Compound, Case, Method, Remark, Result
amorphous HfO2 bearing 6.7 fluorine atoms per square nanometer, "intact adsorbed AsH3, coverage 0.84 per nm²", r2SCAN on r2SCAN+rVV10 geometries, "one small patch, and a learned potential made the glass; the surface is metastable, as it has a lower form; a bond of the surface opens", ΔE_vac (adsorbate-covered minus adsorbate-free surface) -0.50 eV
"H-terminated Ge(100)-(2×1), one H per dimer atom, after substituting Br for 1.6 H per nm²", "removal of one surface atom as GeBr(g), 1.28 nm² cell", RPBE//r2SCAN+rVV10, not checked against measurements; an upper bound, "energy required for removal at the least strongly held site found, any ligands being taken from the surface 3.81 eV"
clean Ir(111), "ordered monolayer of the phosphonic acid C11H23O3P (R-PO(OH)2 → RPO3H* + ½ H2, R = undec-10-enyl), 4.49 molecules per nm², 2 per cell", r2SCAN+rVV10 on rev-vdW-DF2 geometries, not checked against measurements; a thicker slab probably binds a little more strongly, monolayer formation energy per molecule from the uncoated substrate and the vapor (negative values favorable) -2.36 eV
TiO2 in the rutile structure with 2 W in place of Ti and 1 vacant Ti site for every 16 formula units, "lowest arrangement found, stress-free, space group Fmmm", r2SCAN+rVV10, not checked against measurements, effective co-ordination number of tungsten 5.1; maximum W displacement from the ideal position 0.22 Å; maximum O displacement from the ideal position 0.15 Å